| formula | space group | case | theory | remark | result |
|---|---|---|---|---|---|
| SnBiSbS4 | R3m | sheet, 1 layer | rev-vdW-DF2 | doubtful | electron affinity (EA) 5.4 eV |
| FeSb3 | Im-3 | neutral Sb vacancy, 32-atom cell, Fe-rich | DFT-PBE | - | formation energy 2.0 eV |